compound & space group & system & method & remark & result \\
\hline
amorphous gallium zinc oxide with an atomic Ga:Zn ratio of 1:1 & - & Zn atom (bonded to 5 O; to 4 O without the defect; 2.66 Å from the defect) at interstitial H (charge -1; as a hydroxyl; nearest metals Zn at 2.5 Å, Ga at 2.6 Å, Ga at 2.6 Å, Zn at 2.7 Å and Zn at 2.9 Å) & r2SCAN & such values missed their lab check; a learned potential made the glass; metals trap two of the electrons & ⁶⁷Zn quadrupolar coupling constant C_Q 19.8 MHz; electric-field-gradient (EFG) asymmetry η 0.24 \\
amorphous In-Ga-Zn-O (In:Ga:Zn = 1:3:2) & - & Zn atom (bonded to 4 O; 3.31 Å from the defect) at an O vacancy (charge 0; the missing O was bonded to 1 In and 2 Ga; nearest metals Ga at 1.8 Å, In at 1.8 Å, Ga at 2.8 Å, Ga at 3.3 Å and Zn at 3.3 Å) & r2SCAN & such values missed their lab check; a learned potential made the glass & ⁶⁷Zn quadrupolar coupling constant C_Q 22.7 MHz; electric-field-gradient (EFG) asymmetry η 0.29 \\
ZrC & Fm$\bar{3}$m, cubic & stretched along [100], otherwise unconstrained & r2SCAN & not checked against measurements; approximate; only a few wavevectors were tested & critical true stress σ$_{c}$ (phonon instability occurs first) 23.3 GPa; nominal tensile strain at the onset of instability 8.6 % \\
hydroxylated monoclinic HfO$_{2}$($\bar{1}$11), 2.3 terminal and 2.3 bridging OH groups per square nanometre & - & one impact of a neutral 50 eV Ar atom, incident along the normal, aimed at a point 0.1 Å from the highest Hf atom, on a line that passes 1.78 Å from O 0.7 Å below the top and 0.10 Å from Hf 1.7 Å below the top, slab at 0 K, depths below the host's highest atom, negative above it & r2SCAN molecular dynamics & the pseudopotentials make the closest collision's repulsion too high; the total energy wasn't well conserved; one trajectory, not a mean & potential energy gained by the system at time 0.8 fs -0.03 eV; potential energy gained by the system at time 5 fs -0.04 eV; potential energy gained by the system at time 9.2 fs 0.11 eV; potential energy gained by the system at time 13.4 fs 1.20 eV; potential energy gained by the system at time 17.6 fs 8.82 eV; potential energy gained by the system at time 23.1 fs 40.70 eV \\
polar orthorhombic (Pca21) Hf0.5Zr0.5O2 with Ca on 3.12% of the cation sites and W on 3.12% of the cation sites & - & stress-free, one quasi-random Hf15Zr15CaWO64 cell, uniform polarization reversal through the tetragonal structure & r2SCAN+rVV10 & - & average relative displacement of anions and cations on polarization reversal 0.569 Å; average effective charge carried by an anion during switching -1.96 e \\
originally adsorbate-free Si(111) in the (2×2) adatom/rest-atom reconstruction, with 5.2 Br nm⁻² added by adsorption & - & periodic surface cell, 1.53 nm² in area & r2SCAN+rVV10 & a rebuilt layer, which a real surface needn't reach & q_Br from Bader charge analysis, averaged over added Br with 1 Si in the first coordination shell -0.67 e; average Br–Si distance for added Br with 1 bonded Si neighbours 2.253 Å \\
O₂Si≡Si• centre near the SiO$_{2}$/Si(001) interface, model 2 & - & 0.9 Å into the amorphous SiO2 from interface 1, total charge 0, reaction: Si• + HF → Si-F + H & r2SCAN & one path at one site in one model; an end point may not be fully relaxed; not checked against measurements & reaction energy ΔE$_{r}$ with non-interacting reactants and non-interacting products -0.55 eV \\
quartz (SiO$_{2}$) & P3$_{2}$21, trigonal & defect pair of aluminum on the silicon site and sulfur on the oxygen site, defect charge +3, C1 point symmetry & r2SCAN & the structure may be metastable in r2SCAN & smallest bond length r(S–O) at the defect centre 1.571 Å; total magnetic moment (spin contribution) 0 Bohr magnetons \\
rearranged form of fluorinated wurtzite ZnO(10-10), with F, after replacing 1.5 O per nm² by 2 F each & - & reaction O(surface) + 2 HF(g) → 2 F(surface) + H2O(g), 1.34 nm² cell & RPBE//r2SCAN+rVV10 & not checked against measurements; a rebuilt layer, which a real surface needn't reach & mean energy change of the reaction on going from zero to this coverage 0.13 eV; mean reaction energy between 0.7 nm⁻² and this coverage 0.67 eV \\
AlN(0001) with 3/4 ML of F (1 ML = one per top-layer Al atom) & - & Cl atom (bonded to B) of intact adsorbed BCl3, adsorbate coverage of 1.00 per nm² & HSE06 ΔSCF on r2SCAN+rVV10 geometries & its lab check passed, but had no case like this; the slab has an unscreened polarization field; the slab's own field lowers the top's lines by roughly 0.55 eV against the substrate's; a bond of the surface opens & Cl 2p3/2 binding energy (referenced to the vacuum level of the adsorbate-free surface, calibrated to one measured line) 205.91 eV \\
Si$_{2}$N$_{2}$O & Cmc2$_{1}$, orthorhombic & copper on the silicon site, spin-polarized, total moment 4 μB at charge state +1 and 3 μB at charge state 0 & HSE06 & such energies were too low in their lab check & vertical luminescence energy for conduction-band electron capture, initial defect charge +1 5.31 eV; vertical excitation energy from the VBM to the defect level, initial charge state +1 1.28 eV \\
MoCl$_{5}$ adsorbed on a freestanding MoS$_{2}$ monolayer with one S vacancy per 16 top-layer S sites & - & molecular adsorbate, areal density 0.72 nm⁻² & r2SCAN+rVV10 & the gap nearly closes, so it's sensitive to the cell and method; at best metastable, as a reacted form is lower in r2SCAN+rVV10 & surface deformation energy 0.00 eV; adsorbate contribution to the deformation energy 0.01 eV; adsorbate-surface interaction energy relative to the deformed fragments -0.60 eV; nonlocal vdW term of the adsorption energy -0.44 eV; zero-point energy change upon adsorption (ΔZPE) 0.01 eV; highest harmonic vibrational frequency of the adsorbate 433 cm⁻¹ \\
NbSi$_{2}$ & P6$_{2}$22, hexagonal & vacancy-mediated vanadium diffusion, substituting for Nb, as a complex with a vacant Nb site & optB86b-vdW on r2SCAN geometries & not checked against measurements & solute–vacancy binding enthalpy at 0 K (positive when the pair is bound) 0.09 eV \\
amorphous In-Ga-Zn oxide (In:Ga:Zn = 2:1:2) & - & O atom (neighbours In at 2.06 Å (which has 6 O), In at 2.08 Å (5 O), Zn at 2.09 Å (5 O), Zn at 2.20 Å (5 O)), defect-free, quenched sample 5, 1 eV broadening, energy scale calibrated to ZnO's measured peak & LAK with a full core hole on r2SCAN geometries & not checked against measurements; a learned potential made the glass & O K-edge XANES peak height (absolute cross section, peak 1 of 3) 0.93 Mb; cross section at the 2nd of 3 maxima in the O K-edge NEXAFS 0.65 Mb; peak absorption cross section σ$_{peak}$ at the oxygen K edge (3rd peak out of 3) 0.64 Mb \\
atomic Zn adsorbed on Ru(0001) precovered with 15.7 Zn per nm² & - & 1.02 nm² cell & r2SCAN+rVV10//rev-vdW-DF2 & the same calculation in rev-vdW-DF2 missed its lab check on clean surfaces & binding energy to the surface (negative if bound) -0.95 eV; change in adsorbate binding energy from the clean surface (positive = weakened, negative = strengthened) 1.12 eV \\
germanium-doped Zn$_{2}$SnO$_{4}$ (P$_{4122}$) with Ge substituting on 3.12% of Zn sites (7.7×10²⁰ cm⁻³) & - & neutral dopant in a periodic supercell, site coordinated by 6 O, undoped r2SCAN lattice parameters, site symmetry 2, without SOC & LAK on r2SCAN geometries & the same calculation in HSE06 missed its lab check; another form is close in energy, and other methods may prefer it & optical effective mass along the c axis (undoped host, rigid bands, same electron concentration) 0.460 m0; optical effective mass perpendicular to the c axis (undoped host, rigid bands, same electron concentration) 0.470 m0 \\
GaP & - & defect pair of oxygen on the phosphorus site and zinc on the gallium site, charge 0, atom: O with 3 Ga at 2.01 Å, part of the defect & r2SCAN & - & ground-state partial charge on oxygen from Bader analysis -1.17 e \\
GaAs (F-43m) at a substitutional Pb doping level of 6.9×10²⁰ cm⁻³ (Ga-site dopant fraction x = 3.12%) & - & regularly spaced neutral dopants, constrained to the pristine r2SCAN cell, no SO coupling & LAK on r2SCAN geometries & not checked against measurements; its carriers are neither clearly free nor bound & E$_{c}$(L) − E$_{CBM}$ in the undoped host 0.269 eV \\
4H-SiC(0001) passivated with one OH group per surface silicon & - & band of the antisymmetric Hf-N stretch of N bonded to two C and Hf (mixed with the skeletal bend at N bonded to two C and Hf; rock of CH3 bonded to N; one mode per cell) at the reacting site after the step O-H* + Hf(NMe2)4 → O-Hf(NMe2)3* + HNMe2, computational cell 1.0 nm² in area & r2SCAN+rVV10 & an idealized termination; the product may have lower forms; less sure, as it couples to atoms that were held & portion of the band attributable to the stated motion 27 % \\
bare β-Ga2O3(010) & - & Cl atom (bonded to 2 Ga of the surface) of reacted Cl2 (split into Cl (on O) and Cl (on Ga)), coverage 0.73 per nm² & r2SCAN+rVV10 & the surface is metastable, as it has a lower form; other products may be lower & smallest r(Cl–Ga) to a substrate atom 2.25 Å; maximum Cl–Ga bond distance to the substrate 2.43 Å; height h above the top non-H atom of the adsorbate-free slab 1.6 Å \\
MgZnO2 (Pmc21) with Zr on 12.5% of the Zn sites (2.6×10²¹ cm⁻³) & - & ordered alloy, periodic array of neutral dopants, at the undoped r2SCAN lattice, no spin-orbit coupling & r2SCAN & not checked against measurements; the host is distorted throughout the cell; one dopant per cell can't show mixed charge states & free-carrier-to-dopant ratio n$_{free}$/N$_{dop}$ (carriers in host bands) 0.00 \\
(0001) surface of β-Si$_{3}$N$_{4}$ covered with 6.0 F/nm² and 6.0 NH/nm² & - & ligand transfer F* + HBr → Br* + HF, which hands Br to a top Si atom (originally bonded to 3 N and 1 F), periodic surface cell, 1.50 nm² in area & RPBE//r2SCAN+rVV10 & r2SCAN+rVV10 missed its lab check on barriers & activation barrier relative to the adsorbed state 2.16 eV; transition-state energy relative to the separated reactants 2.26 eV; reverse activation barrier relative to the adsorbed products 1.39 eV; highest overall barrier between any state and a later state, with the desorption step counted 2.26 eV \\
amorphous gallium zinc oxide with an atomic Ga:Zn ratio of 5:1 & - & O atom (bonded to 3 Ga; 2.43 Å from the defect) at an O vacancy holding one H (charge +1; as H on metal; the missing O was bonded to 3 Ga; nearest metals Ga at 1.7 Å, Ga at 2.3 Å, Ga at 2.5 Å, Ga at 2.9 Å and Ga at 3.3 Å) & HSE06 on r2SCAN geometries & such values missed their lab check; a learned potential made the glass; the sign means little, as η is near 1 & NQCC C_Q for ¹⁷O 5.16 MHz \\
gaseous Cr(CO)4(NH3)⁺ & - & quartet, cation of: amminetetracarbonylchromium & r2SCAN-D4//ωB97X-D3(BJ) & a ground state's spin is unsure & electronic energy difference E(doublet) − E(quartet) -0.01 eV \\